Within rev-vdW-DF2, a lone Au atom adsorbed on H-covered Si(100)-2×1 (two H per dimer, one on each Si atom) (remark: the same calculation in r2SCAN+rVV10 missed its lab check on metal adatoms) is found to have an adsorption energy relative to the free atom (negative = bound) of -2.145 eV. Within DFT (PBEsol), an isolated Ir adatom on Cu(111) under 1.5% biaxial tensile strain (remark: the same calculation in r2SCAN+rVV10 missed its lab check on metal adatoms; functionals disagree on its spin) is found to have an adsorption energy relative to the free atom (negative = bound) of -4.921 eV. Within r2SCAN+rVV10, an isolated Cu adatom on Cu-doped Co(0001) (25% substitution in the first layer) (remark: this method missed its lab check on metal adatoms; the added element's arrangement is assumed) is found to have an adsorption energy relative to the free atom (negative = bound) of -3.320 eV. Within rev-vdW-DF2, an individual W atom on an uncovered ZrN(100) substrate (remark: the same calculation in r2SCAN+rVV10 missed its lab check on metal adatoms; the program warned about an electronic state) is found to have an adsorption energy relative to the free atom (negative = bound) of -4.605 eV. a single Cu adatom on one layer of pseudomorphic Ta on Mo(110) was studied in RPBE (remark: the same calculation in r2SCAN+rVV10 missed its lab check on metal adatoms; the added element's arrangement is assumed), where its adsorption energy relative to the free atom (negative = bound) equals -3.194 eV. Within r2SCAN+rVV10, a single Zr adatom on one-layer MoS2 (remark: this method missed its lab check on metal adatoms; the adatom is metastable, as it's lower once it enters or rearranges the surface) is found to have an adsorption energy relative to the free atom (negative = bound) of -2.912 eV. Within r2SCAN+rVV10, an isolated W adatom on W(110) biaxially stretched by 1.5% (remark: this method missed its lab check on metal adatoms) is found to have an adsorption energy relative to the free atom (negative = bound) of -7.074 eV. Within RPBE, a single Rh adatom on Ru(10-10) (remark: the same calculation in r2SCAN+rVV10 missed its lab check on metal adatoms; the program warned about an electronic state; the slab's magnetism may be an artefact) is found to have an adsorption energy relative to the free atom (negative = bound) of -5.014 eV. Within RPBE, a single Cu adatom on Ta(110) with Al in a quarter of its top layer (remark: the same calculation in r2SCAN+rVV10 missed its lab check on metal adatoms; the added element's arrangement is assumed) is found to have an adsorption energy relative to the free atom (negative = bound) of -3.139 eV. Within rev-vdW-DF2, an adsorbed Ag monomer on TiN(111) precovered with one monolayer of O in the positions of the next N atoms (remark: the same calculation in r2SCAN+rVV10 missed its lab check on metal adatoms; an idealized termination) is found to have an adsorption energy relative to the free atom (negative = bound) of -1.050 eV. a single Ru adatom on a single pseudomorphic layer of Pt on Ir(111) was studied in r2SCAN+rVV10 (remark: this method missed its lab check on metal adatoms; the added element's arrangement is assumed), where its adsorption energy relative to the free atom (negative = bound) equals -4.042 eV.